Calculations on F6 In1 Pd1 (P-1) (uniaxial strain ∥ [100]: +2.4%, transverse dimensions constant) with AM05 (remark: doubtful: the average over energy may be far from the value at the Fermi level itself, and can even change the other way) yield a N(E) within ~0.2 eV of EF of 0.586 states/eV per atom. With HSE06+D3(BJ), we obtain for In1 Te2 (P63/mmc) a N(E) within ~0.2 eV of EF of 0.402 states/eV per atom and a relative total energy (Cmcm phase taken as zero) of 157.0 meV per atom. With PBEsol, we obtain for In2GaP3 (Immm) a N(E) within ~0.2 eV of EF of 0.531 states/eV per atom. Calculations on BaZrPd2Sb2 (P-3m1) (-1.5% biaxial strain in the (0001) plane) with HSE06 yield a N(E) within ~0.2 eV of EF of 0.316 states/eV per atom. Calculations on Ge3 Ni1 Pd3 Ti2 (Amm2) ((001) in-plane biaxial strain of +3%, no out-of-plane cell relaxation) with optB88-vdW yield a N(E) within ~0.2 eV of EF of 1.010 states/eV per atom. With PBEsol, we obtain for Co1 Ir1 Mo1 Rh1 (Pmmm) a N(E) within ~0.2 eV of EF of 1.005 states/eV per atom, a mean Fermi speed of 3.156 10⁵ m/s, a GH of 174.9 GPa, an E_Hill of 443.4 GPa, a Poisson's ratio from the Hill-averaged bulk and shear moduli of 0.268 and a speed of sound (longitudinal, polycrystalline) of 6.230 km/s. Calculations on CsNaLiNiO2 (I-4m2) with PBEsol yield a N(E) within ~0.2 eV of EF of 0.768 states/eV per atom, a spin polarization ratio near the Fermi energy of -100 % and a maximum local spin moment of 0.751 μ_B. Calculations on Fe5Si (P-62m) with PBEsol yield a N(E) within ~0.2 eV of EF of 1.142 states/eV per atom, a spin polarization ratio near the Fermi energy of 16.28 %, a maximum local spin moment of 0.958 μ_B, a MAE (positive for easy axis) of -0.009 meV per atom, a magnetocrystalline anisotropy energy density (positive for an easy axis) of -0.142 MJ/m³ and an orbital moment m_orb of the most strongly magnetic element of 0.023 μ_B.